r²SCAN run on BaB2GeO6 (R-3, #148) finished: conduction-band effective mass = 1.20 m_0
GGA-PBEsol run on AcCuTeO6 (P312, #149) finished: conduction-band effective mass = 1.25 m_0